Q: What does r2SCAN give for a Ga atom (bonded to 4 O; 3.20 Å from the defect) at an O vacancy holding one H (charge -1; as H on metal; the missing O was bonded to 2 In and 1 Ga; nearest metals In at 1.9 Å, In at 2.5 Å, Ga at 3.1 Å, Ga at 3.7 Å and Ga at 3.8 Å) in amorphous InGaZnO4 (remark: not checked against measurements; a learned potential made the glass; it may ionize in a larger cell; metals trap two of the electrons, and in HSE06 such forms are almost never as stable as charge +1; without the cell's charged background, about 0.2 eV higher per unit of positive charge; with the core hole its sign may differ)?
A: The initial-state Ga 1s binding-energy shift (relative to its element's mean in the defect-free film) is 0.10 eV and the initial-state Ga 1s binding-energy shift (relative to the same atom without the defect) is 0.02 eV.